{"compound": "monoclinic HfO2", "space_group": "P21/c", "system": "Mo on Hf's site, net spin 1 μB at charge -3 and 0 μB at charge -4, in a metastable form at charge -3", "method": "HISS", "remark": "one charge is never the lowest (negative U); the host also self-traps holes; such values missed their lab check", "emission linewidth at 0 K for hole capture by the -4 charge state [eV]": 0.49}